Simulation summary

monoclinic Sc₅SiSe₅ [C2/m, No. 12]
functional: r2SCAN
B0: 73 GPa